Calculated properties

Formula; Space group; Case; Theory; Remark; ΔEf [eV]
orthorhombic ordered Si0.5Ge0.25Sn0.25; I212121; neutral Si antisite on the Ge site (Si_Ge), 32-atom cell, from the pure elements; HSE06 hybrid DFT; doubtful: it includes the strain energy of another functional's geometry; 0.10